Calculated properties

Al2Cu (I4/mcm, #140), argon hopping between interstitial positions, least favorable direction for diffusion, contained in the (001) plane by r²SCAN + harmonic transition-state theory (remark: not checked against measurements; the small cell strains the interstitial, raising its energy; the small cell strains the saddle, raising its energy; one saddle of the network is mostly a move of host atoms, with an assumed prefactor; most of the impurity would be trapped at vacancies, so a measured diffusivity would be lower) => base-10 logarithm of the diffusivity D (m²/s) at 100 °C -33.2, base-10 logarithm of the diffusivity D (m²/s) at 400 °C -21.3, base-10 logarithm of the diffusivity D (m²/s) at 800 °C -15.9, diffusion activation energy Q (from the slope of the Arrhenius plot at 400 °C) 1.97 eV, log10 of the diffusion pre-exponential factor D_0 (m²/s) at 400 °C -6.6
AlCo (Pm-3m, #221), chlorine hopping between interstitial positions by r²SCAN + harmonic transition-state theory (remark: not checked against measurements; run without spin, though r2SCAN would give the crystal moments; the small cell strains the interstitial, raising its energy; the small cell strains the saddle, raising its energy; most of the impurity would be trapped at vacancies, so a measured diffusivity would be lower) => base-10 logarithm of the diffusivity D (m²/s) at 100 °C -11.1, base-10 logarithm of the diffusivity D (m²/s) at 400 °C -9.2, base-10 logarithm of the diffusivity D (m²/s) at 800 °C -8.4, diffusion activation energy Q (from the slope of the Arrhenius plot at 400 °C) 0.30 eV, log10 of the diffusion pre-exponential factor D_0 (m²/s) at 400 °C -7.0
added hydrogen atom in amorphous Ru50Ta50, over-barrier hopping only, averaged over simulation cells by r²SCAN + harmonic transition-state theory (remark: this method missed its lab check on diffusion barriers; for H in metallic glasses such barriers are mostly above the measured ones; a learned potential made the glass; may be off by several orders of magnitude) => decimal logarithm of diffusivity D in m²·s⁻¹ at T = 25 °C -16.0, decimal logarithm of diffusivity D in m²·s⁻¹ at T = 100 °C -14.1, decimal logarithm of diffusivity D in m²·s⁻¹ at T = 400 °C -10.6
Nb (Im-3m, #229), hydrogen hopping between interstitial positions, quantum tunnelling not included by r²SCAN + harmonic transition-state theory (remark: this method missed its lab check on activation energies; rough, as the barrier is comparable to kT) => base-10 logarithm of the diffusivity D (m²/s) at 100 °C -8.6, base-10 logarithm of the diffusivity D (m²/s) at 400 °C -7.7, base-10 logarithm of the diffusivity D (m²/s) at 800 °C -7.3, diffusion activation energy Q (from the slope of the Arrhenius plot at 400 °C) 0.14 eV, log10 of the diffusion pre-exponential factor D_0 (m²/s) at 400 °C -6.7
Mo (Im-3m), N migration by the interstitial mechanism by RPBE + harmonic transition-state theory on rescaled r²SCAN geometries and vibrations (remark: the same calculation in r2SCAN missed its lab check on diffusivities) => base-10 logarithm of the diffusivity D (m²/s) at 100 °C -16.9, base-10 logarithm of the diffusivity D (m²/s) at 400 °C -12.5, base-10 logarithm of the diffusivity D (m²/s) at 800 °C -10.4, diffusion activation energy Q (from the slope of the Arrhenius plot at 400 °C) 0.74 eV, log10 of the diffusion pre-exponential factor D_0 (m²/s) at 400 °C -6.9
RuSi (Pm-3m), B migration by the interstitial mechanism by RPBE + harmonic transition-state theory on rescaled r²SCAN geometries and vibrations (remark: not checked against measurements; most of the impurity would be trapped at vacancies, so a measured diffusivity would be lower) => base-10 logarithm of the diffusivity D (m²/s) at 100 °C -25.9, base-10 logarithm of the diffusivity D (m²/s) at 400 °C -17.1, base-10 logarithm of the diffusivity D (m²/s) at 800 °C -12.9, diffusion activation energy Q (from the slope of the Arrhenius plot at 400 °C) 1.48 eV, log10 of the diffusion pre-exponential factor D_0 (m²/s) at 400 °C -6.0
Cu (Fm-3m, #225), nitrogen hopping between interstitial positions by r²SCAN + harmonic transition-state theory (remark: this method missed its lab check on diffusivities) => base-10 logarithm of the diffusivity D (m²/s) at 100 °C -20.4, base-10 logarithm of the diffusivity D (m²/s) at 400 °C -13.8, base-10 logarithm of the diffusivity D (m²/s) at 800 °C -10.7, diffusion activation energy Q (from the slope of the Arrhenius plot at 400 °C) 1.11 eV, log10 of the diffusion pre-exponential factor D_0 (m²/s) at 400 °C -5.5
TiSi2 (Fddd, #70), sulfur hopping between interstitial positions, sulfur resides on the site of the silicon atom it pushes out, cell with a shortest and c longest, [100] direction, the slowest by r²SCAN+rVV10 + harmonic transition-state theory on rescaled r²SCAN geometries and vibrations (remark: not checked against measurements; most of the impurity would be trapped at vacancies, so a measured diffusivity would be lower) => base-10 logarithm of the diffusivity D (m²/s) at 100 °C -23.9, base-10 logarithm of the diffusivity D (m²/s) at 400 °C -16.3, base-10 logarithm of the diffusivity D (m²/s) at 800 °C -12.7, diffusion activation energy Q (from the slope of the Arrhenius plot at 400 °C) 1.27 eV, log10 of the diffusion pre-exponential factor D_0 (m²/s) at 400 °C -6.8
Ni3Al (Pm-3m), B migration by the interstitial mechanism by RPBE + harmonic transition-state theory on rescaled r²SCAN geometries and vibrations (remark: not checked against measurements; run without spin, though r2SCAN would give the crystal moments) => base-10 logarithm of the diffusivity D (m²/s) at 100 °C -36.4, base-10 logarithm of the diffusivity D (m²/s) at 400 °C -22.6, base-10 logarithm of the diffusivity D (m²/s) at 800 °C -16.1, diffusion activation energy Q (from the slope of the Arrhenius plot at 400 °C) 2.30 eV, log10 of the diffusion pre-exponential factor D_0 (m²/s) at 400 °C -5.3
TiN (Fm-3m, #225), hydrogen hopping between interstitial positions, quantum tunnelling not included by r²SCAN+rVV10 + harmonic transition-state theory on rescaled r²SCAN geometries and vibrations (remark: not checked against measurements) => base-10 logarithm of the diffusivity D (m²/s) at 100 °C -11.8, base-10 logarithm of the diffusivity D (m²/s) at 400 °C -9.3, base-10 logarithm of the diffusivity D (m²/s) at 800 °C -8.2, diffusion activation energy Q (from the slope of the Arrhenius plot at 400 °C) 0.41 eV, log10 of the diffusion pre-exponential factor D_0 (m²/s) at 400 °C -6.3
Co (Fm-3m), N migration by the interstitial mechanism, ferromagnetic by RPBE + harmonic transition-state theory (remark: this method missed its lab check on diffusivities) => base-10 logarithm of the diffusivity D (m²/s) at 100 °C -25.9, base-10 logarithm of the diffusivity D (m²/s) at 400 °C -17.1, base-10 logarithm of the diffusivity D (m²/s) at 800 °C -13.1, diffusion activation energy Q (from the slope of the Arrhenius plot at 400 °C) 1.46 eV, log10 of the diffusion pre-exponential factor D_0 (m²/s) at 400 °C -6.2
Al3Ti (I4/mmm, #139), chlorine hopping between interstitial positions, along the fastest diffusion direction, in the (001) plane by PBEsol + harmonic transition-state theory on rescaled r²SCAN geometries and vibrations (remark: not checked against measurements; most of the impurity would be trapped at vacancies, so a measured diffusivity would be lower) => base-10 logarithm of the diffusivity D (m²/s) at 100 °C -11.7, base-10 logarithm of the diffusivity D (m²/s) at 400 °C -9.4, base-10 logarithm of the diffusivity D (m²/s) at 800 °C -8.3, diffusion activation energy Q (from the slope of the Arrhenius plot at 400 °C) 0.39 eV, log10 of the diffusion pre-exponential factor D_0 (m²/s) at 400 °C -6.5
Pd2Si (P-62m, #189), oxygen hopping between interstitial positions, ∥ [001], fastest axis by RPBE + harmonic transition-state theory on rescaled r²SCAN geometries and vibrations (remark: not checked against measurements; one saddle of the network is mostly a move of host atoms, with an assumed prefactor; reaching this path from the most stable site may cost more) => base-10 logarithm of the diffusivity D (m²/s) at 100 °C -19.7, base-10 logarithm of the diffusivity D (m²/s) at 400 °C -14.0, base-10 logarithm of the diffusivity D (m²/s) at 800 °C -11.3, diffusion activation energy Q (from the slope of the Arrhenius plot at 400 °C) 0.95 eV, log10 of the diffusion pre-exponential factor D_0 (m²/s) at 400 °C -6.9
AlTa2C (P63/mmc, #194), hydrogen hopping between interstitial positions, ∥ [001], direction of lowest diffusivity, no quantum tunneling by PBEsol + harmonic transition-state theory on rescaled r²SCAN geometries and vibrations (remark: not checked against measurements) => base-10 logarithm of the diffusivity D (m²/s) at 100 °C -41.0, base-10 logarithm of the diffusivity D (m²/s) at 400 °C -24.9, base-10 logarithm of the diffusivity D (m²/s) at 800 °C -17.5, diffusion activation energy Q (from the slope of the Arrhenius plot at 400 °C) 2.65 eV, log10 of the diffusion pre-exponential factor D_0 (m²/s) at 400 °C -5.0
Ni3Si (Pm-3m, #221), nitrogen hopping between interstitial positions by r²SCAN + harmonic transition-state theory (remark: not checked against measurements; reaching this path from the most stable site may cost more) => base-10 logarithm of the diffusivity D (m²/s) at 100 °C -21.5, base-10 logarithm of the diffusivity D (m²/s) at 400 °C -14.4, base-10 logarithm of the diffusivity D (m²/s) at 800 °C -11.1, diffusion activation energy Q (from the slope of the Arrhenius plot at 400 °C) 1.19 eV, log10 of the diffusion pre-exponential factor D_0 (m²/s) at 400 °C -5.5
RhSi (Pnma, #62), boron hopping between interstitial positions, along [010], the slowest diffusion direction by r²SCAN + harmonic transition-state theory (remark: not checked against measurements) => base-10 logarithm of the diffusivity D (m²/s) at 100 °C -26.6, base-10 logarithm of the diffusivity D (m²/s) at 400 °C -17.6, base-10 logarithm of the diffusivity D (m²/s) at 800 °C -13.4, diffusion activation energy Q (from the slope of the Arrhenius plot at 400 °C) 1.50 eV, log10 of the diffusion pre-exponential factor D_0 (m²/s) at 400 °C -6.3
Zr (P63/mmc, #194), nitrogen hopping between interstitial positions, direction of slowest transport, nearly the same in all directions by r²SCAN+rVV10 + harmonic transition-state theory on rescaled r²SCAN geometries and vibrations (remark: the same calculation in r2SCAN missed its lab check on diffusivities) => base-10 logarithm of the diffusivity D (m²/s) at 100 °C -39.8, base-10 logarithm of the diffusivity D (m²/s) at 400 °C -24.7, base-10 logarithm of the diffusivity D (m²/s) at 800 °C -17.7, diffusion activation energy Q (from the slope of the Arrhenius plot at 400 °C) 2.50 eV, log10 of the diffusion pre-exponential factor D_0 (m²/s) at 400 °C -6.0
TiSi (Pnma, #62), oxygen hopping between interstitial positions, along [001], the slowest diffusion direction by RPBE + harmonic transition-state theory on rescaled r²SCAN geometries and vibrations (remark: not checked against measurements; most of the impurity would be trapped at vacancies, so a measured diffusivity would be lower) => base-10 logarithm of the diffusivity D (m²/s) at 100 °C -22.6, base-10 logarithm of the diffusivity D (m²/s) at 400 °C -15.4, base-10 logarithm of the diffusivity D (m²/s) at 800 °C -12.1, diffusion activation energy Q (from the slope of the Arrhenius plot at 400 °C) 1.20 eV, log10 of the diffusion pre-exponential factor D_0 (m²/s) at 400 °C -6.5
added nitrogen atom in amorphous WSi2, over-barrier hopping only, averaged over simulation cells by PBEsol + harmonic transition-state theory on rescaled r²SCAN geometries and vibrations (remark: not checked against measurements; for H in metallic glasses such barriers are mostly above the measured ones; a learned potential made the glass; may be off by several orders of magnitude) => decimal logarithm of diffusivity D in m²·s⁻¹ at T = 25 °C -39.1, decimal logarithm of diffusivity D in m²·s⁻¹ at T = 100 °C -32.6, decimal logarithm of diffusivity D in m²·s⁻¹ at T = 400 °C -21.0
AlTiN2 (I41/amd, #141), oxygen hopping between interstitial positions, O on the N site with that atom kicked out in the ground state, along the fastest diffusion direction, in the (001) plane by RPBE + harmonic transition-state theory on rescaled r²SCAN geometries and vibrations (remark: not checked against measurements; most of the impurity would be trapped at vacancies, so a measured diffusivity would be lower) => base-10 logarithm of the diffusivity D (m²/s) at 100 °C -36.3, base-10 logarithm of the diffusivity D (m²/s) at 400 °C -23.3, base-10 logarithm of the diffusivity D (m²/s) at 800 °C -17.2, diffusion activation energy Q (from the slope of the Arrhenius plot at 400 °C) 2.17 eV, log10 of the diffusion pre-exponential factor D_0 (m²/s) at 400 °C -7.1
Al2Pt (Fm-3m, #225), oxygen hopping between interstitial positions by PBEsol + harmonic transition-state theory on rescaled r²SCAN geometries and vibrations (remark: not checked against measurements; a lower, broken-up form of the interstitial isn't counted) => base-10 logarithm of the diffusivity D (m²/s) at 100 °C -9.1, base-10 logarithm of the diffusivity D (m²/s) at 400 °C -8.3, base-10 logarithm of the diffusivity D (m²/s) at 800 °C -7.9, diffusion activation energy Q (from the slope of the Arrhenius plot at 400 °C) 0.14 eV, log10 of the diffusion pre-exponential factor D_0 (m²/s) at 400 °C -7.2
Mo2C (Pbcn, #60), hydrogen hopping between interstitial positions, ∥ [100], direction of lowest diffusivity, no quantum tunneling by r²SCAN + harmonic transition-state theory (remark: not checked against measurements) => base-10 logarithm of the diffusivity D (m²/s) at 100 °C -21.2, base-10 logarithm of the diffusivity D (m²/s) at 400 °C -14.5, base-10 logarithm of the diffusivity D (m²/s) at 800 °C -11.4, diffusion activation energy Q (from the slope of the Arrhenius plot at 400 °C) 1.11 eV, log10 of the diffusion pre-exponential factor D_0 (m²/s) at 400 °C -6.1
added chlorine atom in amorphous WN, over-barrier hopping only, averaged over simulation cells by r²SCAN + harmonic transition-state theory (remark: not checked against measurements; a most stable site has a host atom moved to another place, and a lower one may have been missed; the glass itself settled at a site, which makes this unsure; leaves out a cell with no converged saddle; for H in metallic glasses such barriers are mostly above the measured ones; a learned potential made the glass; may be off by several orders of magnitude) => decimal logarithm of diffusivity D in m²·s⁻¹ at T = 25 °C -86.7, decimal logarithm of diffusivity D in m²·s⁻¹ at T = 100 °C -70.6, decimal logarithm of diffusivity D in m²·s⁻¹ at T = 400 °C -42.1
IrSi (Pnma, #62), oxygen hopping between interstitial positions, along [100], the slowest diffusion direction by RPBE + harmonic transition-state theory on rescaled r²SCAN geometries and vibrations (remark: not checked against measurements; one hop wasn't confirmed by a DFT saddle, so a barrier may be higher; most of the impurity would be trapped at vacancies, so a measured diffusivity would be lower) => base-10 logarithm of the diffusivity D (m²/s) at 100 °C -19.5, base-10 logarithm of the diffusivity D (m²/s) at 400 °C -13.7, base-10 logarithm of the diffusivity D (m²/s) at 800 °C -11.0, diffusion activation energy Q (from the slope of the Arrhenius plot at 400 °C) 0.97 eV, log10 of the diffusion pre-exponential factor D_0 (m²/s) at 400 °C -6.5
added fluorine atom in amorphous Ta2N, over-barrier hopping only, averaged over simulation cells by r²SCAN + harmonic transition-state theory (remark: not checked against measurements; a cell of the glass isn't fully settled; a most stable site has a host atom moved to another place, and a lower one may have been missed; for H in metallic glasses such barriers are mostly above the measured ones; a learned potential made the glass; may be off by several orders of magnitude) => decimal logarithm of diffusivity D in m²·s⁻¹ at T = 25 °C -54.4, decimal logarithm of diffusivity D in m²·s⁻¹ at T = 100 °C -44.9, decimal logarithm of diffusivity D in m²·s⁻¹ at T = 400 °C -27.9
AlIr (Pm-3m, #221), oxygen hopping between interstitial positions by RPBE + harmonic transition-state theory on rescaled r²SCAN geometries and vibrations (remark: not checked against measurements; the real crystal is probably full of vacancies, unlike this ideal one; most of the impurity would be trapped at vacancies, so a measured diffusivity would be lower) => base-10 logarithm of the diffusivity D (m²/s) at 100 °C -9.6, base-10 logarithm of the diffusivity D (m²/s) at 400 °C -8.4, base-10 logarithm of the diffusivity D (m²/s) at 800 °C -7.9, diffusion activation energy Q (from the slope of the Arrhenius plot at 400 °C) 0.19 eV, log10 of the diffusion pre-exponential factor D_0 (m²/s) at 400 °C -7.0
TiAl (P4/mmm), H migration by the interstitial mechanism, no tunneling, in the slowest direction, along [001] by r²SCAN+rVV10 + harmonic transition-state theory on rescaled r²SCAN geometries and vibrations (remark: not checked against measurements; run without spin, though r2SCAN would give the crystal moments) => base-10 logarithm of the diffusivity D (m²/s) at 100 °C -17.6, base-10 logarithm of the diffusivity D (m²/s) at 400 °C -12.2, base-10 logarithm of the diffusivity D (m²/s) at 800 °C -9.7, diffusion activation energy Q (from the slope of the Arrhenius plot at 400 °C) 0.89 eV, log10 of the diffusion pre-exponential factor D_0 (m²/s) at 400 °C -5.5
Ti5Si3 (P63/mcm, #193), oxygen hopping between interstitial positions, least favorable direction for diffusion, contained in the (001) plane by RPBE + harmonic transition-state theory on rescaled r²SCAN geometries and vibrations (remark: not checked against measurements) => base-10 logarithm of the diffusivity D (m²/s) at 100 °C -64.2, base-10 logarithm of the diffusivity D (m²/s) at 400 °C -38.0, base-10 logarithm of the diffusivity D (m²/s) at 800 °C -25.9, diffusion activation energy Q (from the slope of the Arrhenius plot at 400 °C) 4.34 eV, log10 of the diffusion pre-exponential factor D_0 (m²/s) at 400 °C -5.5
Al3Ru2 (I4/mmm, #139), nitrogen hopping between interstitial positions, along [001], the slowest diffusion direction by PBEsol + harmonic transition-state theory on rescaled r²SCAN geometries and vibrations (remark: not checked against measurements; reaching this path from the most stable site may cost more) => base-10 logarithm of the diffusivity D (m²/s) at 100 °C -35.5, base-10 logarithm of the diffusivity D (m²/s) at 400 °C -22.1, base-10 logarithm of the diffusivity D (m²/s) at 800 °C -15.9, diffusion activation energy Q (from the slope of the Arrhenius plot at 400 °C) 2.22 eV, log10 of the diffusion pre-exponential factor D_0 (m²/s) at 400 °C -5.5
Ir (Fm-3m), N migration by the interstitial mechanism by RPBE + harmonic transition-state theory on rescaled r²SCAN geometries and vibrations (remark: the same calculation in r2SCAN missed its lab check on diffusivities) => base-10 logarithm of the diffusivity D (m²/s) at 100 °C -33.9, base-10 logarithm of the diffusivity D (m²/s) at 400 °C -21.6, base-10 logarithm of the diffusivity D (m²/s) at 800 °C -15.8, diffusion activation energy Q (from the slope of the Arrhenius plot at 400 °C) 2.06 eV, log10 of the diffusion pre-exponential factor D_0 (m²/s) at 400 °C -6.1
Ti2N (P42/mnm, #136), fluorine hopping between interstitial positions, ∥ [001], fastest axis by RPBE + harmonic transition-state theory on rescaled r²SCAN geometries and vibrations (remark: not checked against measurements) => base-10 logarithm of the diffusivity D (m²/s) at 100 °C -8.7, base-10 logarithm of the diffusivity D (m²/s) at 400 °C -8.0, base-10 logarithm of the diffusivity D (m²/s) at 800 °C -7.7, diffusion activation energy Q (from the slope of the Arrhenius plot at 400 °C) 0.11 eV, log10 of the diffusion pre-exponential factor D_0 (m²/s) at 400 °C -7.2
an extra H atom in amorphous Ti35Al15N50, mean over cells, no tunneling by PBEsol + harmonic transition-state theory on rescaled r²SCAN geometries and vibrations (remark: not checked against measurements; one hop may have a higher saddle; for H in metallic glasses such barriers are mostly above the measured ones; a learned potential made the glass; may be off by several orders of magnitude) => decimal logarithm of diffusivity D in m²·s⁻¹ at T = 25 °C -37.8, decimal logarithm of diffusivity D in m²·s⁻¹ at T = 100 °C -31.5, decimal logarithm of diffusivity D in m²·s⁻¹ at T = 400 °C -20.2